Calculations on the CHNC(CH3)NC adsorbate on Ni(111) with rev-vdW-DF2 yield a shortest adsorbate-to-substrate C–Ni bond distance of 1.85 Å, a shortest adsorbate-to-substrate N–Ni bond distance of 1.88 Å, a length of the longest C-N bond within the adsorbed species of 1.36 Å and a C-C bond length of the adsorbed species of 1.49 Å.
Calculations on the CH3CH(CH3)NCH adsorbate on the Al/Ni-terminated NiAl(110) facet with rev-vdW-DF2 yield a shortest adsorbate-to-substrate C–Ni bond distance of 1.97 Å, a shortest adsorbate-to-substrate C–Al bond distance of 2.25 Å, a shortest adsorbate-to-substrate N–Al bond distance of 1.93 Å, a shortest adsorbate-to-substrate N–Ni bond distance of 2.04 Å, a length of the longest C-N bond within the adsorbed species of 1.49 Å and a max. C-C bond length (adsorbate) of 1.53 Å.